Calculated properties

Compound  Case  Functional  Remark  Result
a-InGaZnO₄ (cooling rate 270 K/ps)  O atom (neighbours Ga at 1.87 Å (which has 4 O), Ga at 2.04 Å (5 O), Zn at 2.24 Å (5 O), In at 2.25 Å (6 O), Zn at 2.48 Å (3 O); 3.72 Å from the defect) at an O vacancy (charge 0; the missing O was bonded to 1 In and 2 Zn; nearest metals Zn at 1.4 Å, In at 1.7 Å, Zn at 1.8 Å, In at 3.2 Å and Zn at 3.5 Å), convolved with a 1 eV broadening function, energies calibrated on the observed peak of ZnO  r2SCAN with half a core hole  not checked against measurements; a learned potential made the glass; the structure isn't a minimum in HSE06  O K-edge XAS peak cross-section (1st of 2 peaks) 1.23 Mb; X-ray absorption cross-section σ at the 2nd of 2 O K-edge peaks 1.04 Mb
In₂O₃ in the amorphous state  O atom (neighbours In at 2.10 Å (which has 5 O), In at 2.21 Å (6 O), In at 2.21 Å (6 O); 2.48 Å from the defect) at an O vacancy (charge +2; the missing O was bonded to 3 In; nearest metals In at 2.5 Å, In at 2.7 Å, In at 2.8 Å, In at 2.9 Å and In at 3.6 Å), convolved with a 1 eV broadening function, energies calibrated on the observed peak of ZnO  LAK with a full core hole on r2SCAN geometries  not checked against measurements; a learned potential made the glass  O K-edge XAS peak cross-section (1st of 3 peaks) 0.90 Mb; X-ray absorption cross-section σ at the 2nd of 3 O K-edge peaks 0.73 Mb; O K-edge XAS peak height (absolute cross section, 3rd of 3 peaks) 0.42 Mb
amorphous 4:2:3 indium-gallium-zinc oxide  O atom (neighbours Ga at 1.84 Å (which has 4 O), Ga at 1.86 Å (4 O), Ga at 1.94 Å (5 O)), defect-free quenched configuration #4, spectral broadening 1 eV, measured ZnO peak used as the energy calibration standard  r2SCAN with half a core hole  not checked against measurements; a learned potential made the glass  O K-edge XAS peak cross-section (1st of 2 peaks) 1.26 Mb; X-ray absorption cross-section σ at the 2nd of 2 O K-edge peaks 0.96 Mb
amorphous 3:1:2 indium-gallium-zinc oxide  O atom (neighbours Zn at 1.88 Å (which has 4 O), Zn at 1.91 Å (4 O), In at 2.14 Å (6 O)), defect-free quenched configuration #2, spectral broadening 1 eV, measured ZnO peak used as the energy calibration standard  r2SCAN with half a core hole  not checked against measurements; a learned potential made the glass  O K-edge XAS peak cross-section (1st of 4 peaks) 1.19 Mb; X-ray absorption cross-section σ at the 2nd of 4 O K-edge peaks 0.95 Mb; O K-edge XAS peak height (absolute cross section, 3rd of 4 peaks) 0.75 Mb; O K-edge absorption cross section at the 4th of 4 peaks 0.49 Mb